Simulation summary

crystal & symmetry & case & functional & remark & ¹⁷⁷Hf principal hyperfine coupling constant (smallest in magnitude) [MHz] & intermediate-magnitude principal value of the ¹⁷⁷Hf hyperfine tensor [MHz] & principal component of A(¹⁷⁷Hf) with the largest absolute value [MHz] \\
\hline
o-hafnium dioxide & No. 29 & N–N complex (NO–NO), charge +1, spin 1/2, on the O site with 3 Hf at a mean 2.10 Å and the O site with 3 Hf at a mean 2.10 Å, about C1 symmetry, nucleus: Hf with 5 O at 2.03 to 2.19 Å and 2 N at 2.05 to 2.19 Å, 2.05 Å from the atom with the most spin & HSE06 & the electron may be partly the host's own; the isotropic part lacks core polarization & -11.0 & -15.0 & -15.6 \\